N on O's site near the interface of amorphous HfO2 on amorphous InGa3Zn2O8, 2.3 Å into the amorphous InGa3Zn2O8 from interface 1 / r2SCAN (remark: one site in one model; the glass itself may hold the carrier; includes a wider rearrangement of the stack; the same calculation in HSE06 missed its lab check) / (+1/0) charge transition level above the VBM of amorphous InGa₃Zn₂O₈ 1.21 eV / (0/-1) charge transition level above the VBM of amorphous InGa₃Zn₂O₈ 1.56 eV